Calculated properties

Calculations on the (11-20) surface of Y2ScN3 [P-3m1] (6.7 Å film) with HSE yield a surface formation energy of 2.19 J m⁻².
Calculations on the TiPd2 (0 0 1) surface [I4/mmm] (12.9 Å slab) with GGA-PBEsol yield a surface formation energy of 1.93 J m⁻².
With HSE, we obtain for CrPt2Al4 [C2/m] a density of states N(E) averaged over approximately E_F ± 0.4 eV of 0.153 states/eV per atom and a largest single-site spin moment (m_max) of 3.546 μ_B.
In experiments on undoped AgGaS2 (I-42d), the band gap is 2.75 eV (298 K). Calculations on the Te_Ag defect in chalcopyrite AgGaS2 [I-42d] (Te doping level: 25%) with HSE (remark: doubtful) yield a calculated widest gap in the density of states around E_F of 0.693 eV.
With MACE-MPA-0 (machine-learned potential), we obtain for the RuBiSb (1 1 0) surface [P21/c] (8.7 Å slab) a surface formation energy of 1.00 J m⁻².
With GGA-PBEsol, we obtain for the S_As defect (site 2 of 4) in In3B2As4Sb [P1] (1 out of 16) an energy of substitution of -0.50 eV.
Calculations on the Ti3Fe2Ga (1 1 0) surface [P4/mmm] (4.1 Å slab) with optB88-vdW (remark: doubtful: it includes the strain energy of another functional's geometry) yield a surface formation energy of 2.12 J m⁻².
Calculations on the Li_Ag defect in LaAu10Ag2 [P-1] (1 out of 4) with HSE yield a density of states N(E) averaged over approximately E_F ± 0.4 eV of 0.249 states/eV per atom.
Calculations on the AgH3NBr (0 1 0) surface [P21/m] (14.8 Å slab) with r²SCAN yield an EA of 2.65 eV.
With MACE-MPA-0 (machine-learned potential), we obtain for LaZn3Si [Fmm2] an elastic stiffness constant C44 of 59.40 GPa, a Poisson's ratio (Voigt–Reuss–Hill average) of 0.247, a polycrystalline longitudinal sound velocity of 4.656 km s⁻¹, an isotropic aggregate V_S of 2.697 km s⁻¹ and a θ_D from the mean sound velocity of 332.7 K.
With GGA-PBEsol, we obtain for the MgPt2Al (1 0 0) surface [I4/mmm] (6.1 Å slab) a surface formation energy of 1.65 J m⁻².
Calculations on the Y5N (11-20) surface [R-3m] (6.9 Å slab) with GGA-PBEsol yield a surface formation energy of 1.26 J m⁻².
With GGA-PBEsol, we obtain for the (11-20) surface of CrIr [P-6m2] (9.3 Å film) a calculated band-gap energy of 0.00 eV.
With PET-OMat-S (machine-learned potential), we obtain for Mg2InPN4 [Pmn21] a bulk modulus K of 139 GPa.
Experimentally, Co (β (HCP), P63/mmc) has a mean surface energy of 2.1 J/m². With DFT-LDA, we obtain for the alpha-Co (0001) surface [P63/mmc] (13.9 Å slab) a surface formation energy of 2.77 J m⁻².
With r²SCAN, we obtain for the TaAu5 (1 1 0) surface [C2/m] (11.1 Å slab) a workfunction of 4.97 eV.